When Sr₇Pb₂B₂N₄ (P4/nmm, tetragonal) (elements: metals) is calculated with r²SCAN+rVV10 (remark: another defect is cheaper), the ΔE for the lowest-energy site swap of two unlike atoms is 2.17 eV.
When LaAl₃C₃ (P6₃mc, hexagonal) (elements: metals) is calculated with r²SCAN, the ΔE for the lowest-energy site swap of two unlike atoms is 2.94 eV.
When Sc2Co21B6 (Fm-3m) (elements: metals) is calculated with r²SCAN, the ΔE for the lowest-energy site swap of two unlike atoms is 0.14 eV.
When β-trilithium tantalate is calculated with r²SCAN, the ΔE for the lowest-energy site swap of two unlike atoms is 1.70 eV.
When MgRe₂N₄ (P6₃/mmc, hexagonal) (elements: metals) is calculated with r²SCAN, the ΔE for the lowest-energy site swap of two unlike atoms is 8.09 eV.
When Fe3Pd8 (C2/m) is calculated with r²SCAN, the ΔE for the lowest-energy site swap of two unlike atoms is 0.19 eV.
When Sr2BeSb2 (I-42d) (elements: metals) is calculated with r²SCAN+rVV10 (remark: another defect is cheaper), the ΔE for the lowest-energy site swap of two unlike atoms is 3.84 eV.
When TiFeGe (Pnma, orthorhombic) (elements: metals) is calculated with r²SCAN, the ΔE for the lowest-energy site swap of two unlike atoms is 1.74 eV.